Q: What does r2SCAN give for O interstitial near the amorphous SiO2/amorphous InGaZnO4 interface (3.0 Å into the amorphous InGaZnO4 from interface 2, bonded to 1 In + 1 O at charge +1, bonded to 3 In at charge -2) (remark: one site in one model; includes a wider rearrangement of the stack; not converged with the cell's size; its depth differs with its charge; the same calculation in HSE06 missed its lab check)?
A: The effective correlation energy U (charge -1) is -1.33 eV.

Q: What does HSE06 give for an O vacancy near the interface of amorphous Al2O3 on amorphous InGaZnO4 (4.2 Å into the amorphous Al2O3 from interface 2, at a site bonded to 3 Al) (remark: one site in one model; not converged with the cell's size; a lower structure may be missing; this method missed its lab check)?
A: The effective correlation energy U (charge +1) is -1.55 eV.

Task: estimate the HISS result for nitrogen incorporated in place of oxygen in an amorphous oxide of In, Ga and Zn in the atomic ratio 1:3:2 (at an O site originally bonded to Ga at 1.87 Å, Ga at 1.87 Å, Ga at 1.88 Å) (remark: a learned potential made the glass; not checked against measurements, and a related check on crystals missed; a single hole may be bound too weakly; one site in one model).
Answer: effective correlation energy U 1.12 eV

Task: estimate the r2SCAN result for interstitial O2 in an amorphous In–Ga–Zn oxide with atomic ratio In:Ga:Zn = 4:1:1 (at a site beside a void where it rests at charge 0 as a triplet O2 molecule, with O bonded to no metal, and O bonded to no metal) (remark: a learned potential made the glass; not checked against measurements, and a related check on crystals missed; one site in one model).
Answer: effective correlation energy U -0.25 eV

Task: estimate the HISS result for O_i in amorphous InGaZnO4 (at a site where it rests at charge 0 as a peroxide ion, with O bonded to Ga at 2.05 Å, and O bonded to In at 2.15 Å, In at 2.21 Å, In at 2.65 Å) (remark: a learned potential made the glass; not checked against measurements, and a related check on crystals missed; a single hole may be bound too weakly; one site in one model).
Answer: effective correlation energy U -0.81 eV

Q: What does r2SCAN give for interstitial O2 in an amorphous In–Ga–Zn oxide with atomic ratio In:Ga:Zn = 3:1:1 (at a site beside a void where it rests at charge 0 as a triplet O2 molecule, with O bonded to no metal, and O bonded to no metal) (remark: a learned potential made the glass; not checked against measurements, and a related check on crystals missed; one site in one model; includes a lasting rearrangement of the glass)?
A: The effective correlation energy U is 0.10 eV.

Task: estimate the HSE06 (relaxed in HSE06) result for O_i defect in amorphous In-Zn oxide, cation ratio In:Zn = 2:1 (at a site where it rests at charge 0 as a peroxide ion, with O bonded to In at 2.07 Å, In at 2.37 Å, and O bonded to Zn at 2.02 Å, In at 2.26 Å, In at 2.28 Å) (remark: a learned potential made the glass; not checked against measurements, and a related check on crystals missed; one site in one model; includes a lasting rearrangement of the glass).
Answer: effective correlation energy U -0.43 eV

Q: What does HISS give for self-trapped holes (a peroxide at charge +2) in amorphous Ga-Zn oxide (Ga:Zn = 2:1) (on atoms within a few Å of an O site at the top of the valence band, originally bonded to Ga at 1.86 Å, Zn at 1.88 Å, Zn at 2.00 Å) (remark: a learned potential made the glass; not checked against measurements, and a related check on crystals missed; a single hole may be bound too weakly; one site in one model; includes a lasting rearrangement of the glass; a lower form of another sort isn't counted)?
A: The effective correlation energy U is -0.28 eV.